Simulation summary

Formula, Case, Theory, Remark, net Mo loading per cycle at T = 200 °C [atoms/nm²]
thermal ALD of Mo on Mo(321) using Mo(N(CH₃)₂)4 and SiH₄, "doses: 10 Pa for 2 s then 100 Pa for 10 s, with 5 s purges", a mean-field microkinetic model on rev-vdW-DF2 (worse than guessing on published processes), "this model missed its lab check; every site acts as a step edge in the model; the model has no sink for the precursor's carbon, so any that stays limits growth; saturation is unsure, as dense layers rebuild the surface; no growth of Mo, with solid Si3N4 favoured; that may be false, as this functional puts deposition too far uphill", 0.00